Task: estimate the MACE-MPA-0 (machine-learned potential) result for monoclinic Mg2GeO2Se2 in Cm, #8.
Answer: lowest q = 0 optical phonon frequency ν_opt (minus sign if imaginary) 20.08 cm-1